First-principles data

## Nb2Ge [I4/mmm]
DFT (PBEsol) results
E_f: -0.41 eV atom⁻¹

## orthorhombic CTe2 [Cmce], (112) face
r2SCAN+rVV10 results
surface formation energy: 0.17 J m-2

## hexagonal CaZrO2 [P6_3/mmc], (10-11) face
r2SCAN meta-GGA results
surface formation energy: 1.33 J m-2

## Ti2O3 [Pbcn]
r2SCAN+U results
energy change from FM to the most stable non-FM ordering: -17 meV per magnetic atom

## Nb2O5 [C2]
HSE06 hybrid DFT results
lattice contribution to the thermal conductivity at 300 K, maximum over all directions (Boltzmann transport, HSE06): 4.22 W/m-K

## tetragonal Cu3ScS4 [I-42m]
r2SCAN meta-GGA results
volume per atom: 19.2 Å³ per atom

## orthorhombic AgSi2P3 [Cmc2_1]
HSEsol results
high-frequency dielectric constant: 11.06
minimum optical phonon frequency at q = 0: 55 1/cm
top of the phonon spectrum at Γ with the LO–TO correction applied: 564 1/cm

## rhombohedral NbVO2 [R-3m]
r2SCAN meta-GGA results
shear modulus: 131 GPa
E: 329 GPa